Simulation summary

When butanethiol adsorbed on F-covered TiN(111) with all sites of the next N plane occupied by F (surface cell area 0.93 nm²) is calculated with r2SCAN+rVV10, the shortest distance from the molecule's H to the surface's F is 2.52 Å and the net Bader charge of the adsorbed molecule is 0.03 e.